Simulation summary

* regular Ga–O bond near the interface between amorphous In3GaZn2O8 and amorphous Al2O3 on top of it, 0.4 Å into the amorphous Al2O3 from interface 1, total charge 0, reaction: Ga-O + HF → Ga-F + H-O: r2SCAN+rVV10 (remark: one path at one site in one model; the end is hardly a minimum; not checked against measurements) relative energy of the final state (zero: separated neutral site and HF gas molecule) -0.01 eV
* CO on CoSi2(110) with mixed Co/Si termination, cell cross-section 1.21 nm^2: rev-vdW-DF2 (remark: the surface itself rearranges; a forced packing, past saturation) work function of the adsorbate-covered surface at 13.2 per nm² 6.13 eV, mean Bader partial charge summed over each adsorbate, at 13.2 adsorbates per square nanometer -0.63 e
* the aqueous cleavage of the Ga-As bond of Ga(OH)2(H2O)-AsH2 (a cluster model of GaAs) by acid hydrolysis with H3O⁺, 6 further explicit waters, etchant at 1 mol/L, hydrolysis: r2SCAN-D4/SMD//B3LYP-D4 (remark: this method missed its lab check; the change with temperature is unreliable; the metal has fewer neighbors than in many solids, so may react far more easily than its film; the metal may hold too few waters; ωB97M-V's barriers on metals are below measured ones) log10 of the pseudo-first-order Eyring rate constant per bond in s⁻¹ at 80 °C and 1 mol/L etchant 3.0, log10 of the pseudo-first-order Eyring rate constant per bond in s⁻¹ at 160 °C and 1 mol/L etchant 4.7
* otherwise pristine 2×1-reconstructed silicon (001) surface, band of the symmetric Si-H stretch of SiH2 bonded to Ge and Si (one mode per cell) at the reacting site before the step SiH2* → SiH* + H* (bridging neighbouring atoms of two dimers in one row (Si and Ge)), supercell cross-section 2.4 nm²: PBEsol ⟨d⟩ of the stretching bonds 1.507 Å